{"compound": "Mg4Sn3", "space_group": "Immm", "system": "neutral Sn interstitial, 35-atom cell", "method": "r²SCAN+rVV10", "DOS near EF (about ±0.4 eV) [states/eV per atom]": 0.345}
{"compound": "monoclinic YRuAl11", "space_group": "C2/m, no. 12", "system": "point defect Lu_Y, 1 of 4 replaced", "method": "HISS", "DOS near EF (about ±0.4 eV) [states/eV per atom]": 0.328}
{"compound": "monoclinic Y2Pd2Ga3", "space_group": "C2/m, no. 12", "method": "LDA", "DOS near EF (about ±0.4 eV) [states/eV per atom]": 0.585}
{"compound": "trigonal TaWSe3Te", "space_group": "P3m1, no. 156", "method": "r²SCAN+SOC", "DOS near EF (about ±0.4 eV) [states/eV per atom]": 0.376}
{"compound": "rhombohedral Zr3Ti4N7", "space_group": "R-3m, no. 166", "system": "point defect C_N (site 4 of 4), 14.3% C-doped", "method": "r²SCAN+rVV10", "DOS near EF (about ±0.4 eV) [states/eV per atom]": 0.354}
{"compound": "tetragonal Au12Ag3Al", "space_group": "P4/mmm, no. 123", "method": "r²SCAN+D3(BJ)", "DOS near EF (about ±0.4 eV) [states/eV per atom]": 0.283}
{"compound": "tetragonal In4SbTe3", "space_group": "I4/mmm, no. 139", "method": "PBEsol", "DOS near EF (about ±0.4 eV) [states/eV per atom]": 0.349}
{"compound": "tetragonal Y2Pt3AlSi4", "space_group": "P-4m2, no. 115", "method": "HLE17", "remark": "doubtful", "DOS near EF (about ±0.4 eV) [states/eV per atom]": 0.289}
{"compound": "triclinic Ba3Sr3Ca8", "space_group": "P-1, no. 2", "method": "r2SCAN", "DOS near EF (about ±0.4 eV) [states/eV per atom]": 1.264}
{"compound": "monoclinic HfTi5N5", "space_group": "C2/m, no. 12", "method": "r2SCAN", "DOS near EF (about ±0.4 eV) [states/eV per atom]": 0.465}
{"compound": "orthorhombic Ti4GeN2", "space_group": "Cmcm, no. 63", "system": "point defect Zr_Ti (14-fold site), 1 of 24 replaced", "method": "HSE06", "DOS near EF (about ±0.4 eV) [states/eV per atom]": 0.354}
{"compound": "VPt3", "space_group": "Pm-3m", "system": "Mg substituting for Pt, 4.17% Mg", "method": "AM05", "DOS near EF (about ±0.4 eV) [states/eV per atom]": 0.973, "spin polarization near the Fermi level [%]": 71.63, "highest spin moment of any atom [μ_B]": 1.469}
{"compound": "cubic Pd3Bi2S2", "space_group": "I2_13, no. 199", "system": "point defect Sb_Bi, 1 of 8 replaced", "method": "HSE06", "DOS near EF (about ±0.4 eV) [states/eV per atom]": 0.200}
{"compound": "Ta14AuS2", "space_group": "R-3", "system": "Cl substituting for S, 1 in 4", "method": "HSE06", "DOS near EF (about ±0.4 eV) [states/eV per atom]": 0.509}
{"compound": "La3Pd5Si", "space_group": "C2/m", "method": "PBEsol", "DOS near EF (about ±0.4 eV) [states/eV per atom]": 0.530}
{"compound": "tetragonal Hf4Bi7Sb", "space_group": "I-42m, no. 121", "method": "r2SCAN", "remark": "doubtful", "DOS near EF (about ±0.4 eV) [states/eV per atom]": 0.337}
{"compound": "monoclinic VPtS4", "space_group": "C2/m, no. 12", "system": "point defect v_S^0 (next to 2 Pt and 1 V), 36-atom supercell", "method": "r²SCAN+D3(BJ)", "DOS near EF (about ±0.4 eV) [states/eV per atom]": 0.292, "spin polarization near the Fermi level [%]": 56.02, "net magnetic moment of the simulation cell (spin only) [μ_B]": 6.441, "highest spin moment of any atom [μ_B]": 1.357}
{"compound": "monoclinic Mg5In2Ga", "space_group": "C2/m, no. 12", "system": "point defect V_Ga^0, 32-atom supercell", "method": "r2SCAN", "DOS near EF (about ±0.4 eV) [states/eV per atom]": 0.372}
{"compound": "monoclinic SnGe2", "space_group": "C2/m, no. 12", "method": "r2SCAN", "DOS near EF (about ±0.4 eV) [states/eV per atom]": 0.056}
{"compound": "ZrTiNb2Si8", "space_group": "C222", "method": "PBEsol", "DOS near EF (about ±0.4 eV) [states/eV per atom]": 0.270, "mixing energy relative to TiNbSi4 and ZrNbSi4 in the F222 structure [meV atom⁻¹]": 2.512}
{"compound": "tetragonal CaAu4Ag2", "space_group": "I4/mmm, no. 139", "method": "r²SCAN+D3(BJ)", "DOS near EF (about ±0.4 eV) [states/eV per atom]": 0.318}
{"compound": "cubic ZrNbCo4", "space_group": "F-43m, no. 216", "method": "mBEEF", "DOS near EF (about ±0.4 eV) [states/eV per atom]": 0.916, "spin polarization near the Fermi level [%]": 28.16}
{"compound": "orthorhombic Hf2Zr4CN5", "space_group": "Pmmm, no. 47", "method": "r²SCAN+SOC", "DOS near EF (about ±0.4 eV) [states/eV per atom]": 0.300}
{"compound": "BaPtAuAs2", "space_group": "Cmme", "system": "Sr substituting for Ba, 1 in 6", "method": "r2SCAN", "DOS near EF (about ±0.4 eV) [states/eV per atom]": 0.284}
{"compound": "trigonal Zr2Pt3Se10", "space_group": "P-3m1, no. 164", "system": "point defect Cl_Se (site 4 of 5), 1 of 30 replaced", "method": "r²SCAN+D3(BJ)", "DOS near EF (about ±0.4 eV) [states/eV per atom]": 0.173}
{"compound": "tetragonal TiNi5Si", "space_group": "P4/mmm, no. 123", "method": "optB86b-vdW", "DOS near EF (about ±0.4 eV) [states/eV per atom]": 0.409}
{"compound": "tetragonal MgIn2Ga9", "space_group": "P4/mmm, no. 123", "method": "HSE06", "DOS near EF (about ±0.4 eV) [states/eV per atom]": 0.362}
{"compound": "trigonal TaSnS3Se", "space_group": "P3m1, no. 156", "system": "point defect Cl_S (site 2 of 3), 1 of 12 replaced", "method": "HSE06+D3(BJ)", "DOS near EF (about ±0.4 eV) [states/eV per atom]": 0.330}
{"compound": "rhombohedral ScV2AlO6", "space_group": "R3, no. 146", "system": "point defect Si_Al, 1 of 4 replaced", "method": "HISS", "DOS near EF (about ±0.4 eV) [states/eV per atom]": 0.000, "net magnetic moment of the simulation cell (spin only) [μ_B]": 17, "highest spin moment of any atom [μ_B]": 2.322}
{"compound": "tetragonal NiCu6Zn", "space_group": "P4/mmm, no. 123", "system": "point defect V_Ni^0, 32-atom supercell", "method": "AM05", "DOS near EF (about ±0.4 eV) [states/eV per atom]": 0.378}
{"compound": "triclinic Sc3Hf4Zr4", "space_group": "P-1, no. 2", "system": "point defect V_Hf^0 (next to 6 Hf, 1 Sc and 5 Zr), 44-atom supercell", "method": "rev-vdW-DF2", "DOS near EF (about ±0.4 eV) [states/eV per atom]": 1.387}
{"compound": "Fe2SiGe", "space_group": "P21", "method": "LDA", "DOS near EF (about ±0.4 eV) [states/eV per atom]": 0.814, "spin polarization near the Fermi level [%]": -47.99, "highest spin moment of any atom [μ_B]": 1.193}